{"compound": "YPd2P2", "space_group": "P4/mmm, #123", "method": "PBEsol", "ρ_0λ within the basal plane [10⁻¹⁶ Ω m²]": 15.00, "(ρλ)_c [10⁻¹⁶ Ω m²]": 7.145, "Voigt-Reuss-Hill Poisson ratio ν_VRH": 0.366, "aggregate compressional wave velocity V_P [km/s]": 5.138, "polycrystalline shear wave velocity [km/s]": 2.360, "elastic Debye temperature θ_D [K]": 313.1}